According to DFT (r2SCAN), a Zn atom (bonded to 4 O; 3.42 Å from the defect) at an O vacancy holding one H (charge +1; as H on metal; the missing O was bonded to 2 In and 1 Zn; nearest metals In at 1.8 Å, Zn at 1.9 Å, In at 2.1 Å, In at 3.3 Å and Zn at 3.4 Å) in amorphous multicomponent oxide with In, Ga and Zn cations in a mole ratio of 3:1:1 (remark: such values missed their lab check; a learned potential made the glass; includes a lasting rearrangement of the glass) has a ⁶⁷Zn NQCC (C_Q) of 30.8 MHz and an EFG asymmetry parameter η of 0.48.

At the G₀W₀@r2SCAN + r2SCAN relaxation energies level, the Ti_i defect in fluorite CaF2 (remark: a lower state may be missing; less sure for a partly filled d or f shell; the host's gap may be too narrow; not converged with the cell's size; not checked against measurements) shows a (+/0) CTL above the VBM of 10.46 eV.

At the CCSD(T)//ωB97X-D3(BJ) level, the gas-phase dissociative ionization e⁻ + Sn(tBu) → Sn + tBu⁺ + 2 e⁻ (remark: not checked against measurements; an atom's spin-orbit lowering may be too small) shows a thermochemical threshold at 0 K of 8.64 eV.

At the ωB97M-V with measured sublimation enthalpies and rev-vdW-DF2's formation energy of the solid level, the reaction Co(CO)3(NO)(g) + Al(CH3)3(g) → CoAl(s) + HCN(g) + 4 CO(g) + 5/2 H2(g) + CH3(g) (remark: this method missed its lab check) shows a reaction enthalpy at 298 K of 0.96 eV.

At the r2SCAN+rVV10 level, one HCl molecule in borophosphosilicate glass with three B and two P to 14 Si (modelled as Si28B6P4O75) (at one cell's bottleneck, in a ring of 7 Si, 2 B and 9 O atoms, centred 2.1 Å from the nearest atom of the undisturbed glass, closest contact H to O 1.95 Å) (remark: the glass is a bond-switching model; for the intact gas, which may also react with the glass; the top is approximate, as no saddle converged) shows a distance covered in the barrier-crossing hop of 6.1 angstrom, a largest shift in position of a glass atom from before to after the hop of 0.4 angstrom, a diffusion barrier of that individual hop from its less stable site, with coarser settings of 0.66 eV and a hopping barrier for that one jump from its deeper minimum, using coarser settings of 0.94 eV.

According to DD-PBE0 on HSE06 geometries, a vacancy of N next to interstitial H in Si2N2O (space group Cmc21) (charge +1, spin 1/2, about C1 symmetry, nucleus: Si with 1 O at 1.66 Å and 3 N at 1.71 to 1.72 Å, 3.1 Å from the atom with the most spin) (remark: this charge is never the stable one; the isotropic part lacks core polarization) has an isotropic ²⁹Si hyperfine parameter A_iso of -15.1 MHz and an axial spin-dipolar term b of the ²⁹Si A-tensor (A∥ = a_iso + 2b) of -1.47 MHz.

At the DFT (r2SCAN) level, an O atom (bonded to 1 In, 1 Ga and 1 Zn; 3.06 Å from the defect) at an O vacancy holding one H (charge +1; as H on metal; the missing O was bonded to 2 In and 1 Zn; nearest metals In at 2.1 Å, Zn at 2.5 Å, In at 2.6 Å, Zn at 2.9 Å and Zn at 3.7 Å) in low-density a-InGaZnO4 (ρ = 4.75 g/cm³) (remark: such values missed their lab check; a learned potential made the glass) shows a ¹⁷O quadrupole coupling constant (C_Q) of 5.60 MHz and an EFG asymmetry parameter η of 0.14.

At the rev-vdW-DF2//r2SCAN+rVV10 level, the reaction GaCH3(g) → GaCH3* (adsorption of a growth species) on clean GaAs(001)-β2(2×4) (2.55 nm² cell) (remark: not checked against measurements; includes a rearrangement of the surface) shows a ΔE_ads (negative when energetically favorable) of -2.18 eV.

At the harmonic transition-state theory on optB88-vdW//rev-vdW-DF2 level, the decomposition of adsorbed MoO(HCl)(NH)Cl3 to adsorbed MoO(NH)Cl3 and HCl over the Mo/N-terminated (001) surface of β-Mo2N (remark: the same calculation in rev-vdW-DF2 missed its lab check on barriers; no saddle, as the path falls straight to the products) shows a log₁₀ of the forward rate constant kf (s⁻¹) at 200 °C of 12.8, a log₁₀ of the forward rate constant kf (s⁻¹) at 300 °C of 12.8, a log₁₀ of the forward rate constant kf (s⁻¹) at 400 °C of 12.8 and a log10 kb (s⁻¹ per site, unit coverages) at 300 °C of 0.9.

At the DFT (r2SCAN) level, the F_C defect in diamond (C) (uncharged, spin magnetic moment 1 μB) shows a F self-force constant along the softest principal axis of 11.7 eV/Å², an on-site force constant of F along the intermediate principal axis of 12.3 eV/Å² and a F self-force constant along the stiffest principal axis of 40.9 eV/Å².

At the HSE06 ΔSCF on r2SCAN geometries level, a Ga atom (neighbours O at 1.87, 1.90, 1.91, 1.93 and 2.29 Å; nearest metal Ga at 3.10 Å; 3.94 Å from the defect) at an O vacancy (charge +2; the missing O was bonded to 1 In and 2 Ga; nearest metals In at 2.1 Å, Ga at 2.2 Å, Ga at 2.3 Å, Ga at 2.7 Å and Ga at 3.2 Å) in amorphous InGaO_x (In/Ga = 1/1) (remark: not checked against measurements; a learned potential made the glass; includes a lasting rearrangement of the glass; without the cell's charged background, about 0.2 eV higher per unit of positive charge) shows a Ga 2p core-level shift (CLS) from the mean Ga binding energy in the pristine film of -0.05 eV.

According to r2SCAN+rVV10, an Ta_4 cluster adsorbed on the α-cristobalite SiO2(101) surface at a coverage of 4.9 single silanols/nm² (most stable flat-lying geometry) (remark: may include a change of the surface itself) has a shortest intracluster Ta–Ta distance of 2.44 angstrom, a nearest-neighbor distance to a surface O atom of 2.12 angstrom, a Σq_Bader over the cluster atoms of 1.11 e, a μ_spin(cluster), Hirshfeld of 0.0 μB and a cluster adhesion energy referenced to the unrelaxed gas-phase cluster in its supported shape (positive means bound) of 3.55 eV.

At the r2SCAN on r2SCAN+rVV10 geometries level, wurtzite AlN with C replacing N at the 180° domain wall on (10-10) (zigzag polarity inversion boundary (IDB*), -2% biaxial strain normal to [0001], defect charge -1 e, one defect for every 92 Å² of boundary, boundary forced to advance as a plane) (remark: not checked against measurements; uncorrected for its images' field, which can attract the wall) shows a barrier to the wall stepping through the defect in the more favourable direction of 3.561 eV, a barrier to the wall stepping through the defect in the less favourable direction of 3.733 eV, an overall DW propagation barrier across the defect site (easier direction) of 3.872 eV and an overall migration barrier of the domain wall past the defect in the harder direction of 3.892 eV.

According to r2SCAN ΔSCF on r2SCAN+rVV10 geometries, a Ru atom (in C14H17Ru; bonded to 6 C, and to 3 Ir of the surface) of reacted Ru(EtCp)2 (split into C14H17Ru (on Ir) and H (on Ir)) on bare Ir(111) (coverage 0.98 per nm²) (remark: not checked against measurements; other products may be lower; less sure for a transition metal in a compound) has a core-level Ru 3d5/2 binding-energy shift (relative to Ru bonded to 10 C in gaseous Ru(EtCp)2, after adding the adsorbate-free surface's work function) of 0.05 eV, an initial-state part of the Ru 3d5/2 shift (relative to Ru bonded to 10 C in gaseous Ru(EtCp)2, after adding the adsorbate-free surface's work function) of 2.81 eV and a final-state (screening) part of the Ru 3d5/2 shift (relative to Ru bonded to 10 C in gaseous Ru(EtCp)2, after adding the adsorbate-free surface's work function) of -2.76 eV.

At the transition-state theory on rev-vdW-DF2//r2SCAN+rVV10 level, the reaction Mo(cht)(CO)3 → Mo(cht)(CO)2* + CO (Mo(cht)(CO)3 = tricarbonyl(cycloheptatriene)molybdenum) on model native oxide of Cu: Cu2O(100), bridging OH coverage 5.6 per nm² (surface cell area 1.43 nm², p = 10 Pa) (remark: this method missed its lab check on sticking probabilities) shows an Arrhenius activation energy at 250 °C, relative to the adsorbed state of 1.48 eV, a log10 k_fwd (k_fwd in s⁻¹, adsorbed reactant) at 250 °C of -2.0, a common logarithm of the rate coefficient for the reverse process (per second) at 250 °C of 8.0 and a lg of the reactive collision probability at the surface at 250 °C of -13.6.

At the DD-PBE0 on HSE06 geometries level, Cu on Ga's site in wurtzite GaN (space group P63mc) (charge +1, spin 3/2, about C3v symmetry, nucleus: Cu with 4 N at 1.96 Å, part of the defect and with the most spin) (remark: not checked against measurements) shows an e²Qq/h for ⁶³Cu of -4.27 MHz.

According to r2SCAN+rVV10, a freestanding (001)-oriented antipolar Pbca Hf0.5Zr0.5O2 thin film with a thickness of 6 cation layers (indices in the a, b, c = 10.0, 5.2, 5.1 Å setting, Hf/Zr alternating plane by plane, after adsorption of 5 H2O per side per 53 Å² cell) (remark: not checked against measurements) has a relative change in interlayer spacing from the bulk value for cation layers 1 and 2 (layer 1 at the surface, mean of the two faces) of 0.6 %, a relative change in interlayer spacing from the bulk value for cation layers 2 and 3 (layer 1 at the surface, mean of the two faces) of -0.1 % and a relative change in interlayer spacing from the bulk value for cation layers 3 and 4 (layer 1 at the surface, mean of the two faces) of 0.0 %.

According to DFT (r2SCAN), Cl_O in amorphous In-Ga-Zn-O (In:Ga:Zn = 5:1:6) (charge -1, as a chloride ion, with two electrons trapped near it, with Cl bonded to Zn at 2.34 Å, In at 2.51 Å, In at 2.86 Å) (remark: a learned potential made the glass; the ion has left its site, so it's more like an interstitial near a neutral vacancy) has a highest defect-mode frequency in the harmonic, fixed-host approximation of 280 1/cm and a Bader charge of that Cl of -0.65 e.

At the DFT (r2SCAN) level, the C_O–Ta_Hf pair in monoclinic HfO2 (charge -2, at a 4-fold site of O, C1 symmetry, atom: the defect's C, with 1 Ta, 3 Hf and 2 O as neighbours) shows an on-site force constant along the stiffest axis (all other atoms fixed) of 27.7 eV/Å², an on-site force constant along the intermediate principal axis (all other atoms fixed) of 18.5 eV/Å² and an on-site force constant along the softest direction (all other atoms fixed) of 14.6 eV/Å².

According to a collision-limit estimate on PBE0-D3(BJ), the gas-phase reaction CoH(CO)4 → Co(CO)4 + H (remark: not checked against measurements) has an upper-limit estimate of log10(k∞ / s⁻¹) at T = 200 °C of -9.7, an upper-limit estimate of log10(k∞ / s⁻¹) at T = 300 °C of -5.0 and an upper-limit estimate of log10(k∞ / s⁻¹) at T = 400 °C of -1.7.

According to rev-vdW-DF2, HCl on Si-terminated TaSi2(10-12) (remark: this method missed its lab check on binding energies) has a harmonic-oscillator adsorption free energy at 10 Pa, 200 °C of 0.71 eV, a harmonic-oscillator adsorption free energy at 10 Pa, 300 °C of 0.90 eV and a harmonic-oscillator adsorption free energy at 10 Pa, 400 °C of 1.09 eV.

According to r2SCAN+rVV10, H2 adsorbed on a full inhibitor layer of acetic acid (bound by AcOH + OH* → C2H3O2* + H2O; 5.7 per nm²) on w-CoO(0001) with a bridging OH density of 5.7 × 10¹⁴ cm⁻² (Co native oxide model) (surface cell area 1.40 nm²) (remark: this method missed its lab check on layers' densities and losses) has a molecular adsorption energy (negative if bound) of -0.08 eV.

At the DD-PBE0 on r2SCAN geometries level, Ni_i in amorphous Si3N4 (lowest-energy site per supercell, averaged over supercells) (remark: not checked against measurements; a learned potential made the glass; the guest binds to a flaw of the glass in some cells) shows a (2+/+) CTL above the VBM of 1.55 eV and a (+/0) CTL above the VBM of 2.58 eV.

According to harmonic transition-state theory on optB88-vdW//rev-vdW-DF2, the reaction Al(CH3CH(CH2)CH3)2* → Al(CH3CH(CH2)CH3)* + CH3CH(CH2)CH3* on Al-terminated θ-CuAl2(001) (remark: the same calculation in rev-vdW-DF2 missed its lab check on barriers) has a log₁₀ of the forward rate constant kf (s⁻¹) at 200 °C of 9.3, a log₁₀ of the forward rate constant kf (s⁻¹) at 300 °C of 9.8, a log₁₀ of the forward rate constant kf (s⁻¹) at 400 °C of 10.2 and a log10 kb (s⁻¹ per site, unit coverages) at 300 °C of 9.7.